compound, symmetry, functional, magnetic moment per atom [μB per atom]
Co2CuSi4, R-3m, r2SCAN meta-GGA, 0.00